ScGdGe (space group I4/mmm, no. 139) was studied in r2SCAN meta-GGA, where its Gd 5d orbital occupancy per atom equals 2.1, its barycentre of the filled part of the Gd 5d band referenced to the Fermi energy equals -1.73 eV, its Gd 4f orbital occupancy per atom equals 7.0, its barycentre of the filled part of the Gd 4f band referenced to the Fermi energy equals -5.44 eV, its Sc 3d orbital occupancy per atom equals 1.8 and its barycentre of the filled part of the Sc 3d band referenced to the Fermi energy equals -1.55 eV.
In2O3 (space group R-3) was studied in r2SCAN meta-GGA, where its In 5s orbital occupancy per atom equals 0.6, its In 5s-band center vs. VBM (occupied states) equals -4.29 eV, its In 5p orbital occupancy per atom equals 0.7, its In 5p-band center vs. VBM (occupied states) equals -2.56 eV, its O 2p orbital occupancy per atom equals 4.9 and its O 2p-band center vs. VBM (occupied states) equals -1.68 eV.
UMgLi2S4 (space group P2/m, no. 10) was studied in r2SCAN meta-GGA, where its U 6d orbital occupancy per atom equals 2.4, its U 5f orbital occupancy per atom equals 2.9, its U 5f-band center vs. VBM (occupied states) equals -1.18 eV, its S 3p orbital occupancy per atom equals 4.9 and its S 3p-band center vs. VBM (occupied states) equals -3.30 eV.
Pd2Ge (space group Pnma, no. 62) was studied in r2SCAN meta-GGA, where its Pd 4d orbital occupancy per atom equals 9.3, its barycentre of the filled part of the Pd 4d band referenced to the Fermi energy equals -3.56 eV, its Ge 4s orbital occupancy per atom equals 1.4, its barycentre of the filled part of the Ge 4s band referenced to the Fermi energy equals -9.61 eV, its Ge 4p orbital occupancy per atom equals 2.7 and its barycentre of the filled part of the Ge 4p band referenced to the Fermi energy equals -4.42 eV.
Within r2SCAN meta-GGA, Pd3La2 (space group Cmce, no. 64) is found to have a La 5d orbital occupancy per atom of 2.1, a barycentre of the filled part of the La 5d band referenced to the Fermi energy of -2.41 eV, a La 4f orbital occupancy per atom of 0.2, a barycentre of the filled part of the La 4f band referenced to the Fermi energy of -2.43 eV, a Pd 4d orbital occupancy per atom of 9.2 and a barycentre of the filled part of the Pd 4d band referenced to the Fermi energy of -3.25 eV.
Within r2SCAN meta-GGA, PtMo2WN (space group P4/mmm, no. 123) is found to have a N 2p orbital occupancy per atom of 4.0 and a barycentre of the filled part of the N 2p band referenced to the Fermi energy of -7.17 eV.
In2Ti6O (space group Fm-3m, no. 225) was studied in r2SCAN meta-GGA, where its O 2p orbital occupancy per atom equals 5.0 and its O 2p-band center vs. VBM (occupied states) equals -6.83 eV.
Within r2SCAN+rVV10, BiK3Cl6 (space group P21/c, no. 14) is found to have a K 3p orbital occupancy per atom of 6.0, a K 3p-band center vs. VBM (occupied states) of -11.55 eV, a Bi 6s orbital occupancy per atom of 2.0, a Bi 6s-band center vs. VBM (occupied states) of -8.55 eV, a Bi 6p orbital occupancy per atom of 1.8 and a Cl 3p orbital occupancy per atom of 5.6.
Within r2SCAN meta-GGA, YNi2Ge (space group P63/mmc) is found to have a Ge 4p orbital occupancy per atom of 3.3 and a barycentre of the filled part of the Ge 4p band referenced to the Fermi energy of -3.64 eV.
In4CuIr (space group P4/mmm, no. 123) was studied in r2SCAN meta-GGA, where its In 5p orbital occupancy per atom equals 2.0 and its barycentre of the filled part of the In 5p band referenced to the Fermi energy equals -3.43 eV.
MgPd4Zn2Sn (space group P4/mmm) was studied in r2SCAN meta-GGA, where its Pd 4d orbital occupancy per atom equals 9.5, its barycentre of the filled part of the Pd 4d band referenced to the Fermi energy equals -3.41 eV, its Zn 3d orbital occupancy per atom equals 10, its barycentre of the filled part of the Zn 3d band referenced to the Fermi energy equals -7.57 eV, its Sn 5s orbital occupancy per atom equals 1.4 and its barycentre of the filled part of the Sn 5s band referenced to the Fermi energy equals -8.53 eV.
Within r2SCAN meta-GGA, InAu4Ba2Si3 (space group P-4m2, no. 115) is found to have an In 5p orbital occupancy per atom of 2.3, a barycentre of the filled part of the In 5p band referenced to the Fermi energy of -3.31 eV, a Si 3p orbital occupancy per atom of 3.2 and a barycentre of the filled part of the Si 3p band referenced to the Fermi energy of -3.03 eV.
Co7Ni9 (space group Pm-3m) was studied in r2SCAN meta-GGA, where its Co 3d orbital occupancy per atom equals 7.7, its barycentre of the filled part of the Co 3d band referenced to the Fermi energy equals -2.98 eV, its Ni 3d orbital occupancy per atom equals 8.8 and its barycentre of the filled part of the Ni 3d band referenced to the Fermi energy equals -2.34 eV.
Within r2SCAN meta-GGA, In2La6Ge (space group P-62m, no. 189) is found to have a La 5d orbital occupancy per atom of 2.1, a barycentre of the filled part of the La 5d band referenced to the Fermi energy of -1.22 eV, a La 4f orbital occupancy per atom of 0.1, a barycentre of the filled part of the La 4f band referenced to the Fermi energy of -0.88 eV, an In 5s orbital occupancy per atom of 1.2 and a barycentre of the filled part of the In 5s band referenced to the Fermi energy of -5.13 eV.
CaCsPSe4 (space group P21/m, no. 11) was studied in r2SCAN+rVV10, where its Cs 5p orbital occupancy per atom equals 6.0, its Cs 5p-band center vs. VBM (occupied states) equals -7.91 eV, its P 3p orbital occupancy per atom equals 3.0, its Se 4p orbital occupancy per atom equals 4.8 and its Se 4p-band center vs. VBM (occupied states) equals -1.84 eV.
Within r2SCAN meta-GGA, MnTiGe (space group Pnma, no. 62) is found to have a Ti 3d orbital occupancy per atom of 3.0, a barycentre of the filled part of the Ti 3d band referenced to the Fermi energy of -1.78 eV, a Mn 3d orbital occupancy per atom of 5.7, a barycentre of the filled part of the Mn 3d band referenced to the Fermi energy of -2.95 eV, a Ge 4s orbital occupancy per atom of 1.4 and a barycentre of the filled part of the Ge 4s band referenced to the Fermi energy of -9.61 eV.